formula  symmetry  theory  remark  twist of the spin spiral [° per nm]  period of the spin spiral [Å]  angle from collinear of the spiral's nearest spins that turn [°]
Ni4MgO8  R-3m  r2SCAN+U  with a gain too small to trust  224  16  63
β-CrPO4  Cmcm  r2SCAN+U  with a gain too small to trust  247  15  64